Computed values

Crystal  Symmetry  Method  Result  expt.
tetragonal Hf₂ZrP  #86  r2SCAN  density 10.38 g/cc; formation energy ΔEcp relative to the most competing phases -13 meV atom⁻¹; cohesive energy of the solid 6.35 eV/atom; DOS at the Fermi level 0.60 per eV per atom  -
Na7Ti16O32  I-42m  r2SCAN  density 3.75 g/cc; formation energy ΔEcp relative to the most competing phases 51 meV atom⁻¹; cohesive energy of the solid 6.17 eV/atom; DOS at the Fermi level 0.25 per eV per atom  -
orthorhombic Zr₃CdO  #63  r2SCAN  density 7.33 g/cc; formation energy ΔEcp relative to the most competing phases 29 meV atom⁻¹; cohesive energy of the solid 5.42 eV/atom; DOS at the Fermi level 0.55 per eV per atom  -
cubic CrIr₃  #221  r2SCAN  density 18.93 g/cc; formation energy ΔEcp relative to the most competing phases -38 meV atom⁻¹; cohesive energy of the solid 6.46 eV/atom; DOS at the Fermi level 0.70 per eV per atom  -
monoclinic ScNi₃Si₂  #12  r2SCAN  density 5.90 g/cc; formation energy ΔEcp relative to the most competing phases 7 meV atom⁻¹; cohesive energy of the solid 5.31 eV/atom; DOS at the Fermi level 0.50 per eV per atom  -
orthorhombic YAsTe  #62  r2SCAN  density 6.33 g/cc; formation energy ΔEcp relative to the most competing phases -13 meV atom⁻¹; cohesive energy of the solid 4.45 eV/atom  -
tetragonal BiTh₂N₂  #139  r2SCAN  density 9.94 g/cc; formation energy ΔEcp relative to the most competing phases -171 meV atom⁻¹; cohesive energy of the solid 6.47 eV/atom; DOS at the Fermi level 0.16 per eV per atom  density = 10.3 g/cm³ ((Na0.25Bi0.75)2O2Cl type, X-ray density)
antiperovskite Ni₃CdN  -  r2SCAN  density 9.04 g/cc; formation energy ΔEcp relative to the most competing phases -88 meV atom⁻¹; cohesive energy of the solid 4.06 eV/atom; DOS at the Fermi level 0.50 per eV per atom  -
orthorhombic Tm₂TiO₅  #62  r2SCAN  density 7.55 g/cc; formation energy ΔEcp relative to the most competing phases -11 meV atom⁻¹  -
tetragonal MgGeAs₂  #122  r2SCAN  density 4.16 g/cc; formation energy ΔEcp relative to the most competing phases 7 meV atom⁻¹; cohesive energy of the solid 3.19 eV/atom  -
trigonal BaVTeO₆  #163  r2SCAN+U  density 5.09 g/cc; formation energy ΔEcp relative to the most competing phases 27 meV atom⁻¹  -
orthorhombic RaSc₂O₄  #62  r2SCAN  density 6.48 g/cc; formation energy ΔEcp relative to the most competing phases 101 meV atom⁻¹; cohesive energy of the solid 6.42 eV/atom  -